Simulation summary

RPBE ΔSCF on r2SCAN+rVV10 geometries predicts that a C atom (bonded to 3 H and O; one of 4 alike) of gaseous tetramethoxotin (Sn(OMe)4) (isolated molecule) has a core-level C 1s binding energy (from the vacuum level, calibrated to one measured line) of 291.96 eV and a core-level C 1s binding-energy shift (relative to C bonded to 4 H in gaseous CH4) of 1.12 eV.
r2SCAN with semicore states gives an O atom (bonded to 2 In and 2 Zn at 2.04 to 2.22 Å) in amorphous In-Zn oxide (In:Zn = 2:1) (defect-free, quenched sample 1) (remark: such values missed their lab check; a learned potential made the glass) a quadrupole coupling C_Q of ¹⁷O of 3.59 MHz.
rev-vdW-DF2 gives the loss of CH3C(CH2)CH3 from Ti(CH3C(CH2)CH3)F3* to form TiF3* + CH3C(CH2)CH3* on γ-TiAl(110) (Al-terminated) (remark: this method puts whole depositions too far uphill) a reaction energy (each species adsorbed separately) of 0.30 eV.
HSE06-D3(BJ)//r2SCAN+rVV10 predicts that MoO2Cl2 adsorbed on a full inhibitor layer of aniline (bound by aniline + OH* → C6H6N* + H2O; 4.3 per nm²) on amorphous InGaZnO4 with 6.9 OH per nm² (1.16 nm² cell) (remark: not checked against measurements; one patch of a glass that a learned potential made; the slab has a lower form) has a molecular adsorption energy (negative if bound) of -0.73 eV.
RPBE gives a single W adatom on Mo(110) covered by one pseudomorphic Pd layer (remark: not checked against measurements; the adatom is metastable, as it's lower once it enters or rearranges the surface; the added element's arrangement is assumed) a hopping diffusion barrier in the easiest direction of 0.856 eV and a barrier for exchange with a surface atom of 0.357 eV.
r2SCAN with HSE06 band edges + a polaron self-interaction correction predicts that La incorporated on the Zr sublattice (LaZr) in ordered Hf0.5Zr0.5O2 (No. 2) (an ordered alloy) (remark: a charge may not be stable; such peaks were too low in GaN; this method missed its lab check on levels) has an emission peak if radiative (electron capture at charge 0) of 3.15 eV.
LAK on r2SCAN geometries predicts that an In atom (neighbours O at 2.07, 2.07, 2.07 and 2.12 Å; nearest metal Ga at 3.06 Å; 2.43 Å from the defect) at an O vacancy (charge +1; the missing O was bonded to 3 In and 1 Zn; nearest metals Zn at 1.9 Å, In at 2.0 Å, In at 2.4 Å, In at 2.7 Å and Zn at 3.5 Å) in amorphous mixed oxide of indium, gallium and zinc in the atomic proportions 2:1:1 (remark: a learned potential made the glass; this form is never the stable one in HSE06) has a net s spin on the atom (in its PAW sphere) of 0.001 electrons, a net p spin on the atom (in its PAW sphere) of 0.006 electrons and a net d spin on the atom (in its PAW sphere) of 0.009 electrons.
r2SCAN+rVV10 gives a freestanding (112)-oriented tetragonal HfO2 (P42/nmc) thin film with a thickness of 8 cation layers (indexed on a 3.6 × 3.6 × 5.2 Å cell, with 2 × (O replaced by 2 F) on each face per 36 Å² cell) (remark: not checked against measurements; it may have no barrier to the lower form; only metastable) a mean bond length in cation layer 1 (counted from the face with the higher vacuum level) of 2.015 Å, a mean bond length in cation layer 2 (counted from the face with the higher vacuum level) of 2.131 Å, a mean bond length in cation layer 3 (counted from the face with the higher vacuum level) of 2.117 Å, a mean bond length in cation layer 4 (counted from the face with the higher vacuum level) of 2.125 Å, a mean bond length in cation layer 5 (counted from the face with the higher vacuum level) of 2.127 Å and a mean bond length in cation layer 6 (counted from the face with the higher vacuum level) of 2.118 Å.
rev-vdW-DF2 on r2SCAN+rVV10 geometries gives the reaction Si-N + H2 → Si-H + H-N of one molecule with one Si-N bond in hydrogenated amorphous silicon carbon nitride (SiCN:H) with 39 at.% H (model composition Si36N22C28H54) (at one 1.75 Å bond picked for a low transition state, with the attacked Si bonded to 2 N and 2 C, and the leaving N to 1 H and 2 Si at angles of 108° and 115° to the bond) (remark: not checked against measurements; the glass is a bond-switching model) an energy of the molecule beside the bond before it reacts (relative to the free gas and the empty glass) of -0.12 eV.
RPBE//r2SCAN+rVV10 predicts that the removal of one surface atom as RuCl4(g) on Cl adsorbed on clean RuAl(110), coverage 8.0 nm⁻² (1.00 nm² cell) (remark: not checked against measurements; an upper bound; r2SCAN+rVV10's magnetism here may be an artefact) has a removal energy (at the easiest site found, with any ligands taken from the surface) of 5.16 eV.
r2SCAN-D4/SMD//B3LYP-D4 gives the aqueous oxidation of the Si-Si bond of Si(SiH3)2(OH)-SiH3 (a cluster model of silicon) by H2O2 with F⁻ (3 further explicit waters, etchant at 1 mol/L, its parts already together, multistep oxidation) (remark: this method missed its lab check; the change with temperature is unreliable) a log10 of the Eyring rate per bond in s⁻¹ (80 °C, 1 mol/L of preassociated etchant) of 3.5.
r2SCAN gives an H atom (neighbours Ga at 1.56 Å (which has 4 O); nearest O at 2.43 and 2.60 Å) at interstitial H (charge -1; as H on metal; nearest metals Ga at 1.6 Å, In at 2.5 Å, In at 2.7 Å, Ga at 3.2 Å and Ga at 3.3 Å) in amorphous mixed oxide of indium, gallium and zinc in the atomic proportions 3:2:1 (remark: such values missed their lab check, which had only other elements; a learned potential made the glass; usually not the lowest form at this charge; includes a lasting rearrangement of the glass) a quadrupole coupling C_Q of ²H of 0.081 MHz and a field-gradient asymmetry η of 0.10.
rev-vdW-DF2 predicts that an antiparallel bilayer of H-WTe2 on H-MoTe2 sliding from AbA BaB to AbA CbC stacking (sites lettered from the bottom, anions in capitals, strained to a common lattice) (remark: not checked against measurements) has a lattice constant of 3.527 Å, a change in the electrostatic potential step (vacuum above minus below) of -2.4 mV and a switchable 2D polarization (half the magnitude of the change in the vertical dipole per area) of 0.011 pC/m.
r2SCAN predicts that an O–vacancy defect pair (O_i–Vac_Si) in β-silicon nitride (charge +3, C1 symmetry, atom: the defect's O, with 2 N as neighbours) has an on-site force constant (stiffest axis, with all other atoms held) of 29.3 eV/Å², an on-site force constant (middle axis, with all other atoms held) of 24.3 eV/Å² and an on-site force constant (softest axis, with all other atoms held) of 7.18 eV/Å².
harmonic transition-state theory on optB88-vdW//rev-vdW-DF2 predicts that the surface reaction cyclo[CCCH2CHCHCHCHCH](ads) → cyclo[CCCH2CCHCHCHCH](ads) + H(ads) on IrAl(110) with mixed Al/Ir termination (remark: the same calculation in rev-vdW-DF2 missed its lab check on barriers) has a log10 of the forward rate constant in s⁻¹ (200 °C) of -1.6, a log10 of the forward rate constant in s⁻¹ (300 °C) of 1.0, a log10 of the forward rate constant in s⁻¹ (400 °C) of 2.8 and a log10 of the backward rate constant in s⁻¹ (300 °C, per site at unit coverages) of 5.9.
r2SCAN on HSE06 geometries predicts that a vacancy–O defect pair (VSi–OC) in β-silicon carbide (3C polytype, charge -1, spin 1/2, about Cs symmetry, nucleus: Si with 4 C at 1.88 to 1.89 Å, 4.63 Å from the atom with the most spin, mean of 2 alike) has a net spin on the atom (in its Voronoi cell) of 0.005 electrons.
ωB97M-V//ωB97X-D3(BJ) predicts that the gas-phase dissociative electron attachment e⁻ + Ta(vinyl)F4 → Ta(vinyl)F3 + F⁻ (remark: not checked against measurements) has a thermochemical threshold energy at 0 K of 2.72 eV.
r2SCAN on PBEsol geometries gives randomly placed interstitial B atoms in iridium (No. 225) (2.9 per 100 lattice sites) a density of states at the Fermi level of 0.85 states/(eV atom).
ωB97M-V/SMD//B3LYP-D4 predicts that the H2O2-induced oxidation in water of the Ge–Si linkage in a GeF3–SiH3 cluster representing SiGe (3 further explicit waters, etchant at 1 mol/L, multistep oxidation) (remark: this method missed its lab check; another path, with a much lower barrier, may be taken instead; ωB97M-V's barriers for Ge and SiGe are far above those from measured etch rates) has a Gibbs energy barrier at 25 °C (largest rise from the reactants or any minimum reached first) of 67.0 kJ/mol and a log10 of the Eyring rate per bond in s⁻¹ (25 °C, 1 mol/L of etchant) of 1.1.
r2SCAN+rVV10 predicts that vacancy-compensated Al-doped HfO2 (monoclinic, P21/c) with 6.25% Al on cation sites and 1.56% vacancies on O sites (clamped to the polar phase's (111) plane at 0% biaxial strain, in its own lowest orientation, one quasi-random Hf30Al2O63 cell) (remark: the monoclinic phase is strongly distorted) has a volume per cation site of 34.56 Å³ and a mean in-plane stress (positive if tensile) of 3.0 GPa.
PBEsol predicts that molybdenum disilicide (No. 139) (C11b structure, under a constant hydrostatic pressure of 8 GPa, in shear on (110) along [1-11], other stresses relaxed, stress and strain counted from the hydrostatic state) (remark: not checked against measurements) has an ideal shear strength (first peak of the true stress) of 32.4 GPa and an engineering shear strain at the peak stress of 24.5 %.
ωB97X-D3(BJ) predicts that the gas-phase ligand exchange SiH(CH3)3 + AlH3 → SiH2(CH3)2 + AlH2(CH3) has a reaction entropy at 298 K and 1 bar of 29.3 J/(mol K) and a zero-point contribution to the reaction enthalpy of 1.8 kJ/mol.
r2SCAN+rVV10//rev-vdW-DF2 predicts that the reaction HCN* → CH* + N* on Ru(10-15) (remark: the same calculation in rev-vdW-DF2 missed its lab check) has an activation barrier from the adsorbed reactant of 0.89 eV and an energy of the transition state relative to the gas-phase reactant of -2.06 eV.
r2SCAN predicts that the Si adatom on Pd/Si-terminated Fe2P-type Pd2Si(10-10) (ideal cut, lowest-energy termination) (remark: not checked against measurements; the vibrations may not be converged with the k-points; the crystal distorts easily, so it may depend on the cell; may be far off, as the crystal is nearly unstable) has a Vineyard attempt frequency (along [001]) of 1.0 THz.